Calculations on GaRu2Sc3 in P4/mmm, #123 (-2% isotropic strain within the (001) plane) with DFT-LDA yield a density of states N(E) averaged over approximately E_F ± 0.2 eV of 0.489 states/eV per atom.
Calculations on GaSb5Te9 in P3m1 with r2SCAN meta-GGA yield a density of states N(E) averaged over approximately E_F ± 0.4 eV of 0.190 states/eV per atom.
Calculations on Sn3Sr4Si in Pmm2, #25 (+3% [001] uniaxial strain) with r2SCAN meta-GGA yield a volume per atom of 33.8 Å^3/atom.
With r2SCAN meta-GGA, we obtain for Ag2Ta2C in R-3m, #166 a C33 of 223.5 GPa, a C44 of 48.89 GPa, a ν_VRH of 0.367, a polycrystalline longitudinal sound velocity of 4.190 km/s, a transverse elastic wave velocity in the polycrystal of 1.920 km/s and an elastic Debye temperature θ_D of 258.6 K.
Calculations on C18H10F3NO6S4 in P-1 (at 3 GPa) with HSE06+D3(BJ) yield a calculated E_g of 1.75 eV.
Calculations on In5BAs6 in Pm (+2% biaxial strain in the (001) plane) with r2SCAN meta-GGA yield a volume per atom of 26.5 Å^3/atom.
With r2SCAN meta-GGA, we obtain for TiSiGe in Fdd2, #43 (+3% [100] uniaxial strain) (remark: doubtful) an E_strained − E_unstrained of 9.228 meV per atom.
With DFT (PBEsol), we obtain for PdPtMg4Ge2 in P-6m2, #187 a ΔH_f of -0.53 eV atom⁻¹.
Calculations on GeSi13 in Cm, #8 with LAK (remark: doubtful) yield a conduction-band effective mass of 0.28 m_0.
With DFT (PBEsol), we obtain for Co3Cr2Mn in C2/m, #12 (in the MnPt2Co3 lattice) (remark: doubtful) a calculated E_g of 0.00 eV.
With DFT (PBEsol), we obtain for FeB2 in P6/mmm a net spin moment of 0.20 μB/atom.
With r2SCAN meta-GGA, we obtain for SnTi2NbS8 in P3m1, #156 a density of states N(E) averaged over approximately E_F ± 0.4 eV of 0.290 states/eV per atom.
With rVV10, we obtain for C4H4N6S2 in C2/c, #15 (remark: without LO-TO splitting) a maximum zone-center phonon frequency (no LO-TO splitting) of 3176 cm^-1.
Calculations on Ga12AuPtSr2 in I4/mmm, #139 (+3% isotropic strain within the (100) plane) with HSE06 hybrid DFT yield a volume per atom of 20.7 Å^3/atom.
Calculations on Hf2In4SiO12 in P1, #1 with r2SCAN meta-GGA yield a ΔH_f of -2.59 eV atom⁻¹.
With AM05, we obtain for La2RhIn4Ge2 in I4/mmm (remark: doubtful: it includes the strain energy of another functional's geometry) a ΔH_f of -0.59 eV atom⁻¹.
Calculations on Cu3AsSe4 in P-43m, #215 (-2% [001] uniaxial strain) with PET-OMat-S (machine-learned potential) yield a volume per atom of 22.0 Å^3/atom.
Calculations on Al2Co4RuCr in R-3m, #166 with HSE06 hybrid DFT (remark: doubtful: the cell isn't fully relaxed) yield a calculated E_g of 0.00 eV.
With r2SCAN meta-GGA, we obtain for Pd2S3 in R-3, #148 a calculated E_g of 0.00 eV.
Calculations on Li2CdSiTe4 in I-42m (-2.25% uniaxial strain along [001], other dimensions held) with HSE06 hybrid DFT yield a calculated E_g of 2.13 eV.
With optB86b-vdW, we obtain for Ga4InNaSe8 in P-42m, #111 (remark: doubtful: it includes the strain energy of another functional's geometry) a ΔH_f of -0.61 eV atom⁻¹.
With MS1, we obtain for Al2MnGe in Cmcm, #63 (ferromagnetic) a density of states N(E) averaged over approximately E_F ± 0.4 eV of 0.262 states/eV per atom, a spin polarization around the Fermi energy of 23.54 % and a largest atomic spin magnetic moment of 1.022 μ_B.
With AM05, we obtain for Al3Sc9SO2 in P-3m1, #164 (remark: doubtful: it includes the strain energy of another functional's geometry) a ΔH_f of -1.30 eV atom⁻¹.
Calculations on Zn2Pb3S2Te3 in Imm2, #44 with BEEF-vdW yield a conduction-band effective mass of 1.22 m_0.